Calculated properties

| Compound | Space group | System | Theory | Remark | Result |
|---|---|---|---|---|---|
| polar o-phase (Pca21) Hf0.5Zr0.5O2 (101) film with 8 layers of metal ions and vacuum on both sides | - | 1×2 slab, polar along c, layer-by-layer Hf/Zr ordering, each 74 Å² cell carrying 3 added F⁻ on its positive face and 3 F in place of O on its negative face | r2SCAN+rVV10 | not checked against measurements | interlayer relaxation between cation layers 1 and 2 relative to the bulk (numbered from the positive polar surface) -10.2 %; interlayer relaxation between cation layers 2 and 3 relative to the bulk (numbered from the positive polar surface) 3.6 %; interlayer relaxation between cation layers 3 and 4 relative to the bulk (numbered from the positive polar surface) -4.1 %; interlayer relaxation between cation layers 4 and 5 relative to the bulk (numbered from the positive polar surface) 1.7 %; interlayer relaxation between cation layers 5 and 6 relative to the bulk (numbered from the positive polar surface) -3.6 %; interlayer relaxation between cation layers 6 and 7 relative to the bulk (numbered from the positive polar surface) 4.0 % |
| MoSi2-type AlAu2 | - | r2SCAN-relaxed structure | r2SCAN+SOC + Boltzmann transport with a constant relaxation time | the same calculation in r2SCAN missed its lab check on Hall coefficients for a constant mean free path; the lattice has imaginary phonons at 295 K in one or more functionals | ordinary RH (B ∥ a, B → 0, 295 K) 0.759 ×10⁻¹⁰ m³/C; low-field ordinary Hall coeff. (295 K, B ∥ c, n-type negative) 0.341 ×10⁻¹⁰ m³/C; direction-averaged ordinary low-field Hall coefficient RH at 295 K (negative for electrons) 0.620 ×10⁻¹⁰ m³/C |
| anatase TiO2 with 1 Ba for Ti and 1 O vacancy in 12 formula units | - | lowest arrangement found, stress-free, space group P1, the ideal anatase cell's axes a ≤ b | PBEsol on r2SCAN+rVV10 geometries | this method missed its lab check; the anatase cell is partly reconstructed | ion-clamped dielectric constant in the a direction 5.97; optical dielectric constant along the b axis 6.25; ε∞ (E ∥ c) 5.68 |
| dissociation of cyclo[C(CHCH2)CHCHCHCH]* into cyclo[C(CCH2)CHCHCHCH]* and H* on the Ni-terminated (100) slab of δ-Ni2Si (b < a < c) | - | - | optB88-vdW//rev-vdW-DF2 | not checked against measurements | reaction energy E_rxn, non-interacting separate adsorbates 1.02 eV |
| Cu | Fm-3m | substrate-free layer, 1.86 nm thick, parallel to the (111) plane, 9 ML thick | r²SCAN | - | separation of atomic planes 1 and 2 from the top after relaxation 2.050 angstrom; separation of atomic planes 2 and 3 from the top after relaxation 2.061 angstrom; separation of atomic planes 3 and 4 from the top after relaxation 2.067 angstrom |
| SnO2 (P42/mnm) with Sb on 4.17% of the Sn sites (1.1×10²¹ cm⁻³) | - | periodic array of neutral dopants, at the undoped r2SCAN lattice, no spin-orbit coupling | HSE06 on r2SCAN geometries | this method missed its lab check | calculated ΔEg on doping (host-like band edges) -0.239 eV |
| amorphous In-Zn oxide (In:Zn = 2:1) | - | In atom (bonded to 4 O; to 5 O without the defect; 2.44 Å from the defect) at an O vacancy (charge +2; the missing O was bonded to 3 In and 1 Zn; nearest metals Zn at 1.9 Å, In at 2.1 Å, In at 2.4 Å, In at 2.9 Å and In at 3.3 Å) | r²SCAN | not checked against measurements; a learned potential made the glass; includes a lasting rearrangement of the glass; without the cell's charged background, about 0.2 eV higher per unit of positive charge; with the core hole its sign may differ | In 1s binding energy shift in the initial-state approximation, relative to the In mean in the pristine film 0.26 eV; initial-state ΔBE(In 1s) vs. the same atom without the defect 0.38 eV |
| Al(iPr-amd)Cl2 adsorbed on Al/Ni-terminated NiAl(110) | - | iPr-amd: N,N'-diisopropylacetamidinate | RPBE//rev-vdW-DF2 | the same calculation in rev-vdW-DF2 missed its lab check | adsorption energy, with more negative values meaning stronger binding 0.82 eV; E_form (ref. Al(s), CH4(g), NH3(g), HCl(g), H2(g)) 5.77 eV |
| reduced-density amorphous InGaZnO4 (ρ = 4.75 g cm⁻³) | - | O atom (bonded to 1 In and 2 Zn; 3.26 Å from the defect) at an O vacancy holding one H (charge +1; as H on metal; the missing O was bonded to 1 In, 1 Ga and 1 Zn; nearest metals Zn at 1.8 Å, Ga at 2.2 Å, In at 2.2 Å, Ga at 3.2 Å and Zn at 3.7 Å) | r²SCAN | such values missed their lab check; a learned potential made the glass | electric quadrupole coupling constant C_Q of the O-17 nucleus 5.68 MHz; quadrupole asymmetry parameter η 0.37 |
| gaseous GaH2(NEt2) | - | name: (diethylamido)dihydridogallium | binary-encounter-Bethe (BEB) theory on Hartree-Fock orbitals with an ωB97M-V threshold | not checked against measurements | electron-impact total ionization cross section (TICS) at 10 eV 0.338 Å²; electron-impact total ionization cross section (TICS) at 12 eV 0.764 Å²; electron-impact total ionization cross section (TICS) at 15 eV 2.18 Å²; electron-impact total ionization cross section (TICS) at 20 eV 5.80 Å²; electron-impact total ionization cross section (TICS) at 30 eV 11.1 Å²; electron-impact total ionization cross section (TICS) at 50 eV 15.6 Å² |
| P21/c ZrO2 with 3.12% of the cations replaced by Mg, charge-balanced by O vacancies at 1.56% site concentration | - | in-plane lattice fixed to the polar phase's (001) plane at -1% biaxial strain, most stable orientation of this phase, one Zr31MgO63 special quasirandom structure | r2SCAN+rVV10 | - | mass density ρ 5.823 g cm⁻³; effective polar phonon frequency 360 cm^-1 |
| HfO2:Sn (Pca2₁, Sn on 12.5% of cation sites) | - | zero pressure, one Hf28Sn4O64 SQS | HSE | - | tr(ε^S)/3 (static, relative) 21.4; κ along the long axis a (static, fixed strain) 17.6; static dielectric tensor component ε22 at constant strain 22.6; low-frequency dielectric constant along [001], the polar axis, at constant strain 24.0 |
| Br-doped 2H-WS2 (P63/mmc, 6.25% of S sites substituted, 2.3×10²¹ cm⁻³) | - | layered crystal in bulk form, neutral dopant superlattice, r2SCAN+rVV10 cell parameters of the undoped host, SOC excluded | LAK on r2SCAN+rVV10 geometries | not checked against measurements | doping-induced valence band edge shift (aligned at the host cores) -0.060 eV; VBM spectral weight 97 %; bromine character of the valence band edge 0.4 %; host-core-aligned shift of the conduction band minimum (CBM) with doping -0.247 eV; CBM spectral weight 83 %; CBM weight on Br 4.7 % |
| Ir | Fm-3m | bromine diffusing interstitially | RPBE + harmonic transition-state theory on rescaled r2SCAN geometries and vibrations | not checked against measurements; the small cell strains the interstitial, raising its energy; the small cell strains the saddle, raising its energy; most of the impurity would be trapped at vacancies, so a measured diffusivity would be lower | log10 of the diffusion coefficient in m²/s at 100 °C -21.6; log10 of the diffusion coefficient in m²/s at 400 °C -14.6; log10 of the diffusion coefficient in m²/s at 800 °C -11.4; diffusion Ea (local Arrhenius slope, 400 °C) 1.17 eV; log10 D0 (D0 in m²/s, T = 400 °C) -5.9 |
| m-HfO2 | - | nitrogen–hydrogen complex (N_i–H_i), total magnetization (μB): 0 for q = +2, 1 for q = +1, metastable minimum for q = +1 | DD-r2SCAN | one charge is never the lowest (negative U); the host also self-traps holes; such values missed their lab check | FWHM at 0 K of the luminescence from hole capture by a centre of charge +1 0.55 eV |
| CO(ad) → C(ad) + O(ad) on Mo(110) (CO precoverage: 7.1 nm⁻²) | - | 1.12 nm² of surface per periodic cell | r2SCAN+rVV10//rev-vdW-DF2 | not checked against measurements; the layer rearranges into a higher form than its reference, and a lower one may exist | reaction energy E_rxn, non-interacting separate adsorbates -1.98 eV |